Calculated properties

Formula; Space group; Case; Method; Remark; Result
SnZrHfGeO8; Pm, #6; -; PW91; doubtful: it includes the strain energy of another functional's geometry; formation energy -2.53 eV/atom
greenockite (CdS); -; (11-20) slab, d_slab = 8.3 Å; PBE+D3; doubtful: it includes the strain energy of another functional's geometry; surface energy 0.53 J/m2
covellite CuS; -; neutral S vacancy (V_S) (5-fold site), 36-atom supercell; PBE+D4; -; density of states within about 0.4 eV of the Fermi level 0.372 states/eV per atom
VCoSi; Pnma; (100) surface, 5.9 Å film; DFT (PBEsol); -; calculated band gap 0.00 eV
ZrSe3; -; substitutional Cl impurity at the Se site (Cl_Se) (4-fold site) in a sheet, 1 of 24 replaced; r2SCAN+rVV10; -; "calculated widest gap near the Fermi level 0.275 eV; calculated gap between filled and empty levels 0.000 eV"
marcasite FeS2; -; -; GLLB-SC; -; calculated band gap 1.66 eV
GaAl4Sb5; Imm2; (100) surface, 6.5 Å film; SevenNet-l3i5 (machine-learned potential); -; surface energy 0.45 J/m2
ordered InP0.2As0.8; R3m, #160; -; MACE-MPA-0 (machine-learned potential); -; "elastic constant C44 18.92 GPa; Poisson's ratio (Hill average) 0.326; Vickers hardness (empirical estimate) 3.311 GPa"
BiVSe4; P2/m; sheet, 1 layer; PBE+D3(BJ); -; work function 5.41 eV
ordered Si0.5Ge0.25Sn0.25; P3m1, #156; -; DFT (r2SCAN); -; "lattice constant a 4.072 Å; lattice constant c 6.745 Å"
Ni2LuB2C; I4/mmm, #139; substitutional Cu impurity at the Ni site (Cu_Ni), 25% Cu doping; DFT (PBEsol); doubtful: the average over energy may be far from the value at the Fermi level itself, and can even change the other way; density of states within about 0.4 eV of the Fermi level 0.443 states/eV per atom
AlInO3(11-20); R3c, #161; d_slab = 5.2 Å; PBE+D3; -; electron affinity 4.71 eV
WMoSn2O10; Pm, #6; -; DFT (PBEsol); -; "transverse speed of sound in a polycrystal 1.516 km/s; elastic Debye temperature 198.9 K"
NbAu3Se3S; R3m, #160; substitutional W impurity at the Nb site (W_Nb), 1 of 4 replaced; DFT (PBE); -; "lattice constant a 8.520 Å; lattice constant c 10.78 Å; mean distance from the doped site to its 4 nearest neighbours 2.427 Å; change in volume per atom 0.439 %"
InGaO3; R3c; neutral In-on-Ga antisite, 40-atom cell, from the pure elements; SevenNet-0 (machine-learned potential); -; formation energy 0.82 eV
L12 Pt3Pd(111); -; d_slab = 11.4 Å; DFT (PBE); -; surface energy 1.47 J/m2
AlIn2Sb2As; P3m1, #156; substitutional Cd impurity at the In site (Cd_In) (next to 3 As and 1 Sb), 12.5% Cd doping; DFT (PBEsol); -; "lattice constant a 4.399 Å; lattice constant c 10.89 Å; mean distance from the doped site to its 4 nearest neighbours 2.679 Å; change in volume per atom -0.677 %"
VTaZrHfTe8; P2/m, #10; -; LAK; -; "density of states within about 0.4 eV of the Fermi level 0.341 states/eV per atom; spin polarisation near the Fermi level 26.64 %; largest spin moment on one atom 1.988 μB"
NbWS4; Cm; sheet, 1 layer; PBE+D3(BJ); -; work function 5.91 eV
A15 V3Si; Pm-3n, #223; substitutional Sb impurity at the Si site (Sb_Si), 1 of 8 replaced; DFT (r2SCAN); -; density of states within about 0.4 eV of the Fermi level 1.124 states/eV per atom
Sc2AlGa3As6; P31m; -; PET-MAD-S 1.6 (machine-learned potential); -; bulk modulus 63 GPa
ordered Ta0.25Nb0.75C; P-6m2, #187; neutral B interstitial (B_i), 32-atom supercell; DFT (PBEsol); -; largest shift of a host atom 0.577 Å
Ti2ZrHfN4; I-4m2, #119; substitutional vanadium impurity at the Ti site (site 2 of 2), 1 of 8 replaced; DFT (r2SCAN); doubtful: it includes the strain energy of another functional's geometry; substitution energy 1.71 eV
SnZrS4; -; 2D slab; DFT (PBEsol); -; ionization potential 6.50 eV